When InAlPSb (space group P3m1) (-2.4% biaxial strain in the (10-10) plane, other dimensions held) is calculated with r2SCAN meta-GGA, the ⟨dNN⟩ is 2.514 Å, the shortest Al–neighbor distance in the first coordination shell is 2.467 Å and the longest center-to-vertex distance in the Al coordination polyhedron is 2.607 Å.
When ordered WGe0.8Si1.2 (space group Cm) (+2% biaxial strain in the (001) plane, other dimensions held) is calculated with DFT (PBEsol), the ⟨dNN⟩ is 2.627 Å, the shortest Ge–neighbor distance in the first coordination shell is 2.621 Å and the longest center-to-vertex distance in the Ge coordination polyhedron is 2.795 Å.
We ran DFT (PBEsol) on Mg2H2GeO5 (space group Imm2) (on the lattice of Mg2H2SiO5) and found that its ⟨dNN⟩ is 1.511 Å.
When Ruddlesden–Popper Ba3Zr2O7 (+4.5% shear strain between [110] and [001]) is calculated with DFT (PBEsol), the ⟨dNN⟩ is 2.254 Å, the shortest O–neighbor distance in the first coordination shell is 2.086 Å and the longest center-to-vertex distance in the O coordination polyhedron is 2.120 Å.
When ordered Sn0.5Ge0.5Se (space group Pmn21) (on the lattice of SnGeS2) is calculated with rev-vdW-DF2, the ⟨dNN⟩ is 2.667 Å and the mean bond length between the Se site and its 3 nearest neighbours is 2.673 Å.
When LiTaRu2 (space group Fm-3m) (on the lattice of LiWRu2) is calculated with DFT (PBE), the ⟨dNN⟩ is 2.615 Å and the mean bond length between the Ta site and its 8 nearest neighbours is 2.615 Å.
When Ba2ZrHfO6 (space group P4/mmm) (on the lattice of Ba2ZrTiO6) is calculated with DFT (PBEsol), the ⟨dNN⟩ is 2.210 Å and the mean bond length between the Hf site and its 6 nearest neighbours is 2.043 Å.
When HgNb2 (space group P63/mmc) (on the lattice of MgNb2) is calculated with DFT (PBEsol), the ⟨dNN⟩ is 2.740 Å and the mean bond length between the Hg site and its 11 nearest neighbours is 2.914 Å.
We ran DFT (PBE) on BiAlO3 (space group R3m) (on the lattice of BiFeO3) and found that its ⟨dNN⟩ is 1.961 Å and its mean bond length between the Al site and its 6 nearest neighbours is 2.048 Å.
When ordered In1.5Al0.5O3 (space group R3) (+1.6% biaxial strain in the (0001) plane, other dimensions held) is calculated with DFT (PBE), the ⟨dNN⟩ is 2.041 Å, the shortest O–neighbor distance in the first coordination shell is 1.959 Å and the longest center-to-vertex distance in the O coordination polyhedron is 2.340 Å.
We ran DFT (PBEsol) on Sr2TiRuO6 (space group P4/mmm) (on the lattice of Ba2TiRuO6) and found that its ⟨dNN⟩ is 2.131 Å and its mean bond length between the Sr site and its 12 nearest neighbours is 2.803 Å.
We ran DFT (PBEsol) on Ba2TiTaO6 (space group P4/mmm) (-3% biaxial strain in the (110) plane, other dimensions held) and found that its ⟨dNN⟩ is 2.131 Å, its shortest O–neighbor distance in the first coordination shell is 1.952 Å and its longest center-to-vertex distance in the O coordination polyhedron is 2.030 Å.
When SbTaC2 (space group P63mc) (on the lattice of SbVC2) is calculated with DFT (PBE), the ⟨dNN⟩ is 2.076 Å and the mean bond length between the Ta site and its 4 nearest neighbours is 2.062 Å.
When Ta2NbGe3Si3 (space group C2) (+1.5% uniaxial strain along [100], other dimensions held) is calculated with DFT (PBEsol), the ⟨dNN⟩ is 2.604 Å, the shortest Ge–neighbor distance in the first coordination shell is 2.608 Å and the longest center-to-vertex distance in the Ge coordination polyhedron is 2.878 Å.
When MgCd2Zn3O6 (space group P3m1) (+2% biaxial strain in the (0001) plane, other dimensions held) is calculated with DFT-LDA, the ⟨dNN⟩ is 1.986 Å, the shortest O–neighbor distance in the first coordination shell is 1.930 Å and the longest center-to-vertex distance in the O coordination polyhedron is 2.196 Å.
When V3B2 (space group P4/mbm) (+4.5% shear strain between [001] and [100]) is calculated with r2SCAN meta-GGA, the ⟨dNN⟩ is 2.065 Å, the shortest B–neighbor distance in the first coordination shell is 1.786 Å and the longest center-to-vertex distance in the B coordination polyhedron is 1.786 Å.